Computed values

Task: estimate the rev-vdW-DF2 result for Ta replacing Mo (site 2 of 2) in ordered W₀.₅Mo₀.₅TeS₀.₅Se₀.₅ (space group P1) (1 in 4).
Answer: substitution energy -0.14 eV

Task: estimate the r2SCAN result for Bi replacing Hf in Mg₂GeHfO₆ (space group R3) (1 in 4) (remark: doubtful).
Answer: substitution energy 8.55 eV

Q: What does PBEsol give for S replacing P in ordered InP₀.₅Sb₀.₅ (space group R3m) (1 in 7) (remark: doubtful: it includes the strain energy of another functional's geometry)?
A: The substitution energy is -0.26 eV.

Q: What does PET-OMat-S (machine-learned potential) give for Lu replacing Y in C15 Fe₂Y (1 in 8)?
A: The substitution energy is -0.37 eV.